| Crystal | System | Method | Remark | C_Q(⁷¹Ga) [MHz] | Asymmetry parameter η of the electric field gradient tensor |
|---|---|---|---|---|---|
| amorphous InGaZnO4 (cooled at 3 K/ps) | Ga atom (with a share of the trapped electrons; neighbours O at 1.86 and 1.87 Å; nearest metal Ga at 2.56 Å; 3.53 Å from the defect) at an O vacancy holding one H (charge -1; as H on metal; the missing O was bonded to 1 Ga and 2 Zn; nearest metals Ga at 1.8 Å, Zn at 2.0 Å, Zn at 2.7 Å, Ga at 3.0 Å and Ga at 3.3 Å) | r²SCAN | such values missed their lab check; a learned potential made the glass; metals trap two of the electrons, and in HSE06 such forms are almost never as stable as charge +1; includes a lasting rearrangement of the glass | 50.7 | 0.43 |